Simulation summary

Compound; Space group; Functional; Result
Nd3O8Se2Ti3; P2_1/m; r2SCAN+U; distance to the next valence band of its spin 0.20 eV
AgCl4KMn; P2_1/m; r2SCAN+U+rVV10; distance to the next valence band of its spin 0.16 eV
Bi2CeLi3S6; C2/m; r2SCAN; "distance to the next valence band of its spin 1.27 eV; distance to the valence top of the other spin 1.28 eV"
Al4Gd4O11; P1; r2SCAN; distance to the next valence band of its spin 0.09 eV
BeCsSe3V; Cmcm; r2SCAN+rVV10; distance to the next valence band of its spin 0.13 eV
Ca2F5O2; Cmmm; r2SCAN; "distance to the next valence band of its spin 0.35 eV; distance to the valence top of the other spin 0.07 eV"
Hg-1223 (Hg-1223); -; r2SCAN; distance to the next valence band of its spin 0.09 eV
F6FeMn2; P4_2/mnm; r2SCAN+U; distance to the next valence band of its spin 0.78 eV